First-principles data

In2GaP3 (Pmm2), Ge substituting for P (site 4 of 4), 1 in 12 by HSE06 → theoretical HOMO-LUMO gap 0.000 eV
In6PAs2Sb3 (#8) by HISS → theoretical HOMO-LUMO gap 0.033 eV
Ga4Al3AsSb6 (#1), neutral Ga vacancy (site 4 of 4), 42-atom supercell by HSE06 (remark: doubtful: a hybrid seldom loses a moment, so this one has probably kept a false state from its start) → theoretical HOMO-LUMO gap 0.000 eV, net spin magnetisation per cell 0.000 μ_B, maximum spin magnetic moment on a single atom 0.005 μ_B
1T-SnSe2 (P-3m1), Si substituting for Se, 1 in 18 by LDA → theoretical HOMO-LUMO gap 0.000 eV
HgZn3Se4 (#156), Hg-site Ag, 1 out of 4 by HSE06 → theoretical HOMO-LUMO gap 0.000 eV
HHgOF (#19), O-site N, 1 out of 8 by DD-RSH-CAM → theoretical HOMO-LUMO gap 3.366 eV, net spin magnetisation per cell 1 μ_B, maximum spin magnetic moment on a single atom 0.432 μ_B
KNiRhCl6 (P312), neutral Ni-on-Cl antisite, 27-atom cell by PBEsol (remark: doubtful) → theoretical HOMO-LUMO gap 0.114 eV
In3AsSb2 (#156), neutral Sb vacancy (site 1 of 4), 36-atom supercell by PBEsol+D3 → theoretical HOMO-LUMO gap 0.000 eV
SnSi3Ge4 (#6), Ge-site C (site 6 of 8), 1 out of 16 by PBEsol → theoretical HOMO-LUMO gap 0.000 eV
Ag2Te3Mo3O16 (#5), neutral O vacancy (site 3 of 8), 24-atom supercell by HSE06 → theoretical HOMO-LUMO gap 2.095 eV, net spin magnetisation per cell 2 μ_B
Ti2Fe2IrRhAl2 (#115), neutral Ir vacancy, 32-atom supercell by LDA → theoretical HOMO-LUMO gap 0.000 eV
beta-zinc diphosphide, P-site Pd (site 4 of 4), x_Pd = 6.25% by TASK → theoretical HOMO-LUMO gap 0.000 eV
hexagonal molybdenum(IV) telluride, Mo-site Cu, 1 out of 8 by HISS → theoretical HOMO-LUMO gap 0.000 eV
RbMo3S3 (#176), Mo-site Mn, x_Mn = 16.7% by HSE06 → theoretical HOMO-LUMO gap 0.181 eV, net spin magnetisation per cell 1 μ_B, maximum spin magnetic moment on a single atom 3.265 μ_B
Zn2SnSiN4 (#82), neutral Sn vacancy, 40-atom supercell by PBEsol → theoretical HOMO-LUMO gap 0.249 eV
kesterite copper zinc tin selenide, Sn-site Y, 1 out of 4 by HSE06 → theoretical HOMO-LUMO gap 0.000 eV
In8P6AsSb (#6), neutral P vacancy (site 6 of 6), 32-atom supercell by PBEsol → theoretical HOMO-LUMO gap 0.000 eV
BaB6 (barium boride) (#221), Ba-site Sr, 1 out of 8 by LDA → theoretical HOMO-LUMO gap 0.000 eV
Cd2HgSeTe2 (#156), neutral H interstitial, 36-atom supercell by rev-vdW-DF2 → theoretical HOMO-LUMO gap 0.000 eV
rock-salt ScN (Fm-3m) by vdW-DF → theoretical HOMO-LUMO gap 0.066 eV
SnSb2Te4 (#166), Sb-site Pt, x_Pt = 25% by HSE06 → theoretical HOMO-LUMO gap 0.000 eV
CaSb (#160), Sb-site P (site 2 of 2), 1 out of 16 by HISS+SOC → theoretical HOMO-LUMO gap 0.000 eV
Cu2HgGeS3Se (Cm), I substituting for Se, 1 in 4 by LDA → theoretical HOMO-LUMO gap 0.000 eV
In3Ga4AsSb6 (#1), neutral Sb vacancy (site 2 of 6), 28-atom supercell by HSE06 → theoretical HOMO-LUMO gap 0.000 eV
Cs2CO3 (dicesium carbonate) (#14), O-site N (site 1 of 3), 1 out of 12 by MGGAC → theoretical HOMO-LUMO gap 2.602 eV
In2Al4N5As (#156), In-site Cd (site 1 of 2), 1 out of 6 by SOGGA → theoretical HOMO-LUMO gap 0.000 eV
Ba2MgF6 (#164), F-site O, 1 out of 18 by LC-ωPBE → theoretical HOMO-LUMO gap 10.08 eV, net spin magnetisation per cell 1 μ_B, maximum spin magnetic moment on a single atom 0.853 μ_B
Al2NP (#8), P-site Ge (site 1 of 2), 1 out of 8 by LDA → theoretical HOMO-LUMO gap 0.000 eV
HfZr2S6 (P-3m1), neutral Zr-on-Hf antisite, 36-atom cell by PBEsol → theoretical HOMO-LUMO gap 0.000 eV
Ga4Al2P3Sb3 (P3m1), neutral Ga-on-Al antisite (next to 3 P and 1 Sb), 36-atom cell by r²SCAN+D3(BJ) → theoretical HOMO-LUMO gap 0.000 eV
TiRhCuSn (#216), Ti-site Zr, 1 out of 8 by LDA → theoretical HOMO-LUMO gap 0.018 eV
BaCu6SeTe6 (#3), Te-site Bi (site 2 of 4), x_Bi = 8.33% by SG4 → theoretical HOMO-LUMO gap 0.000 eV